Computed values

With DFT (PBEsol), we obtain for scheelite ZrGeO₄ (biaxially strained by +1.5% in the (001) plane) a static dielectric constant of 19.4.

Calculations on orthorhombic Sc₂HfN [Immm, no. 71] (biaxially strained by +2.4% in the (001) plane) with hybrid DFT (HSE06) yield a density of states within about 0.2 eV of the Fermi level of 0.471 states/eV per atom, a mean Fermi velocity of 3.919 10⁵ m/s, an energy relative to the unstrained cell of 19.38 meV/atom and a mean in-plane stress, positive in tension of 6.769 GPa.

Calculations on orthorhombic Ge₇C [Amm2, no. 38] with HSE12 yield a computed band gap of 0.00 eV.

With TASK, we obtain for LiAuO2 [C2/m] a hole mass (harmonic mean over directions) of 1.744 m_e and a median energy of the optical transitions of 6.331 eV.

With mBEEF, we obtain for Pb3HfTi2O9 [P4mm] (remark: doubtful: it relaxed to a cell whose proportions differ from the given one's by over 8%) a volume of 14.3 Å³ per atom.

With DFT (PBEsol), we obtain for hexagonal Ba₃B₂Sn₃O₁₂ [P-62m, no. 189] a static dielectric constant of 14.5.

Calculations on CdGe4Te5 [I4/mmm] with DFT (r2SCAN) yield a lowest optical phonon at the zone centre (negative if imaginary) of -106.2 cm⁻¹.

Calculations on orthorhombic Y₂BiSbO₈ [Cmmm, no. 65] with DFT (PBEsol) yield a hole mass (harmonic mean over directions) of 1.946 m_e, a shear modulus (Hill average) of 68.11 GPa, a Young's modulus (Hill average) of 178.3 GPa, a Poisson's ratio (Hill average) of 0.309, a longitudinal speed of sound in a polycrystal of 6.212 km/s and a transverse speed of sound in a polycrystal of 3.267 km/s.

Calculations on rhombohedral RbIrS₂ [R-3m, no. 166] with CAM-B3LYP yield a computed band gap of 5.14 eV.

With hybrid DFT (HSE06), we obtain for hexagonal TiSn [P6/mmm, no. 191] a computed band gap of 0.00 eV.

With hybrid DFT (HSE06), we obtain for monoclinic ScBiO₃ [Cc, no. 9] (biaxially strained by +1.5% in the (100) plane) a computed band gap of 3.85 eV.

Calculations on orthorhombic GaAl₂PAs₂ [Immm, no. 71] with GFN1-xTB (tight binding) (remark: without LO-TO splitting) yield a highest zone-center phonon frequency of 266 cm⁻¹.

With DFT-LDA, we obtain for triclinic MgIn₂Se₂Te₂ [P1, no. 1] a formation energy of -0.57 eV per atom.

With hybrid DFT (HSE06), we obtain for orthorhombic ordered Cd₀.₅Zn₀.₅S [Pmn2₁, no. 31] a computed smallest direct gap of 2.591 eV.

Calculations on rhombohedral CdSnGe₂O₆ [R3, no. 146] (fixed MgSnGe₂O₆ cell) with DFT (r2SCAN) yield a computed smallest direct gap of 2.346 eV.

With WC, we obtain for hexagonal Sc₃CoAl₃Ge₂ [P-62m, no. 189] a density of states within about 0.4 eV of the Fermi level of 0.366 states/eV per atom.